Computed values

1. monoclinic RbNp2SbS8 (Cm): r²SCAN+rVV10 V/N 25.5 Å^3/atom